Calculated properties

Q: What does r²SCAN give for C migration by the vacancy mechanism in α-Al2O3 (space group R-3c) (path: the lowest for long-range travel, on O's site, paired with a vacancy of O, charge -2) (remark: a rival form or path lies close; not checked against measurements)?
A: The migration barrier at a hydrostatic volumetric strain of -1.5% is 4.891 eV, the migration barrier at a hydrostatic volumetric strain of +1.5% is 4.721 eV, the hopping barrier for (001) biaxial strain of -2% is 4.909 eV, the minimum hopping barrier among orientations at ε = -1% under uniaxial stress σ ∥ [100] is 4.799 eV and the minimum hopping barrier among orientations at ε = +1% under uniaxial stress σ ∥ [100] is 4.747 eV.

Task: estimate the r²SCAN result for Co migration by the interstitial mechanism in diamond cubic Si (space group Fd-3m) (path: the lowest for long-range travel, charge +1) (remark: this method missed its lab check).
Answer: migration barrier at a hydrostatic volumetric strain of -1.5% 0.672 eV, migration barrier at a hydrostatic volumetric strain of +1.5% 0.595 eV, migration energy at -2% biaxial strain in the (001) plane for the most favorable orientation 0.661 eV, migration energy at +2% biaxial strain in the (001) plane for the most favorable orientation 0.538 eV, minimum hopping barrier among orientations at ε = -1% under uniaxial stress σ ∥ [110] 0.640 eV and minimum hopping barrier among orientations at ε = +1% under uniaxial stress σ ∥ [110] 0.599 eV

Task: estimate the r²SCAN result for diffusion of interstitial O in zincblende GaAs (space group F-43m, no. 216) (path: the lowest for long-range travel, charge 0) (remark: this method missed its lab check).
Answer: migration barrier at a hydrostatic volumetric strain of -1.5% 1.617 eV, migration barrier at a hydrostatic volumetric strain of +1.5% 1.615 eV, migration energy at -2% biaxial strain in the (001) plane for the most favorable orientation 1.562 eV, minimum hopping barrier among orientations at ε = -1% under uniaxial stress σ ∥ [110] 1.615 eV and minimum hopping barrier among orientations at ε = +1% under uniaxial stress σ ∥ [110] 1.645 eV

Task: estimate the r²SCAN result for the Te–vacancy pair moving on the Si sublattice in 4H-SiC (path: the lowest for long-range travel within one plane, charge -2) (remark: a rival form or path lies close; not checked against measurements).
Answer: migration barrier at a hydrostatic volumetric strain of -1.5% 4.450 eV, migration barrier at a hydrostatic volumetric strain of +1.5% 4.220 eV, hopping barrier for (001) biaxial strain of -2% 4.761 eV, hopping barrier for (001) biaxial strain of +2% 3.922 eV, minimum hopping barrier among orientations at ε = -1% under uniaxial stress σ ∥ [100] 4.396 eV and minimum hopping barrier among orientations at ε = +1% under uniaxial stress σ ∥ [100] 4.279 eV

Task: estimate the r²SCAN result for diffusion of interstitial Ti in wurtzite GaN (space group P6_3mc, no. 186) (path: the lowest for long-range travel within one plane, charge +3) (remark: the supercell may bias an open shell's anisotropy; not checked against measurements).
Answer: migration barrier at a hydrostatic volumetric strain of -1.5% 1.977 eV, migration barrier at a hydrostatic volumetric strain of +1.5% 1.827 eV, hopping barrier for (001) biaxial strain of -2% 1.975 eV, hopping barrier for (001) biaxial strain of +2% 1.796 eV, minimum hopping barrier among orientations at ε = -1% under uniaxial stress σ ∥ [100] 1.843 eV and minimum hopping barrier among orientations at ε = +1% under uniaxial stress σ ∥ [100] 1.801 eV

Task: estimate the PBEsol result for Nb migration by the vacancy mechanism in hcp Ru (space group P63/mmc) (path: the lowest for long-range travel, on Ru's site, paired with a vacancy of Ru) (remark: a rival form or path lies close; this method missed its lab check).
Answer: migration barrier at a hydrostatic volumetric strain of -1.5% 2.596 eV, migration barrier at a hydrostatic volumetric strain of +1.5% 2.415 eV, hopping barrier for (001) biaxial strain of -2% 2.620 eV, hopping barrier for (001) biaxial strain of +2% 2.338 eV, minimum hopping barrier among orientations at ε = -1% under uniaxial stress σ ∥ [100] 2.471 eV and minimum hopping barrier among orientations at ε = +1% under uniaxial stress σ ∥ [100] 2.435 eV

Q: What does r²SCAN give for diffusion of interstitial Li in low quartz (SiO2) (path: the lowest for long-range travel along one line, charge +1) (remark: not checked against measurements)?
A: The migration barrier at a hydrostatic volumetric strain of -1.5% is 0.131 eV, the migration barrier at a hydrostatic volumetric strain of +1.5% is 0.133 eV, the hopping barrier for (001) biaxial strain of -2% is 0.144 eV, the hopping barrier for (001) biaxial strain of +2% is 0.122 eV, the minimum hopping barrier among orientations at ε = -1% under uniaxial stress σ ∥ [100] is 0.121 eV and the minimum hopping barrier among orientations at ε = +1% under uniaxial stress σ ∥ [100] is 0.131 eV.

Task: estimate the r²SCAN result for the Hf–vacancy pair moving on the La sublattice in A-La2O3 (path: the lowest for long-range travel within one plane, charge -2) (remark: a rival form or path lies close; not checked against measurements).
Answer: migration barrier at a hydrostatic volumetric strain of -1.5% 2.055 eV, migration barrier at a hydrostatic volumetric strain of +1.5% 1.721 eV, hopping barrier for (001) biaxial strain of -2% 2.186 eV, hopping barrier for (001) biaxial strain of +2% 1.494 eV, minimum hopping barrier among orientations at ε = -1% under uniaxial stress σ ∥ [100] 1.777 eV and minimum hopping barrier among orientations at ε = +1% under uniaxial stress σ ∥ [100] 1.810 eV

Q: What does r²SCAN give for diffusion of interstitial As in monoclinic Ga2O3 (path: the lowest for long-range travel along one line, charge +3) (remark: a rival form or path lies close; not checked against measurements)?
A: The migration barrier at a hydrostatic volumetric strain of -1.5% is 0.695 eV, the migration barrier at a hydrostatic volumetric strain of +1.5% is 0.925 eV, the hopping barrier for (001) biaxial strain of -2% is 0.067 eV, the hopping barrier for (001) biaxial strain of +2% is 1.448 eV, the E_m under [100] uniaxial stress at -1% strain is 0.701 eV and the E_m under [100] uniaxial stress at +1% strain is 0.920 eV.

Q: What does r²SCAN give for diffusion of interstitial Co in BN (space group F-43m, no. 216) (path: the lowest for long-range travel, charge 0) (remark: a rival form or path lies close; not checked against measurements)?
A: The migration barrier at a hydrostatic volumetric strain of -1.5% is 0.794 eV, the migration barrier at a hydrostatic volumetric strain of +1.5% is 0.864 eV, the migration energy at -2% biaxial strain in the (001) plane for the most favorable orientation is 0.684 eV, the migration energy at +2% biaxial strain in the (001) plane for the most favorable orientation is 0.856 eV and the minimum hopping barrier among orientations at ε = -1% under uniaxial stress σ ∥ [110] is 0.749 eV.

Task: estimate the r²SCAN result for diffusion of interstitial K in wurtzite AlN (path: the lowest for long-range travel within one plane, charge +1) (remark: depends on the cell's size; a rival form or path lies close; not checked against measurements).
Answer: migration barrier at a hydrostatic volumetric strain of -1.5% 1.204 eV, migration barrier at a hydrostatic volumetric strain of +1.5% 1.033 eV, hopping barrier for (001) biaxial strain of -2% 1.659 eV, hopping barrier for (001) biaxial strain of +2% 0.563 eV, minimum hopping barrier among orientations at ε = -1% under uniaxial stress σ ∥ [100] 1.208 eV and minimum hopping barrier among orientations at ε = +1% under uniaxial stress σ ∥ [100] 1.015 eV